Simulation summary

We ran transition-state theory on rev-vdW-DF2//r²SCAN+rVV10 on the reaction O-H* + Hf(MeCp)2Me(OMe) → O-Hf(MeCp)2(OMe)* + CH4 (Hf(MeCp)2Me(OMe) = methoxo(methyl)bis(methylcyclopentadienyl)hafnium) at a full inhibitor layer of aniline (bound by aniline + OH* → C6H6N* + H2O; 4.2 per nm²), less one molecule per cell, on a-HfO2 with a surface OH coverage of 6.7 per nm² (1.19 nm² cell, gas at 10 Pa) (remark: not checked against measurements; a surface atom is drawn up, over an unknown barrier; an unconfirmed saddle; one patch of a glass that a learned potential made; with estimated vibrations) and found that its log k (base 10, k in s⁻¹) for the surface reaction from the adsorbed state at 250 °C is -11.7.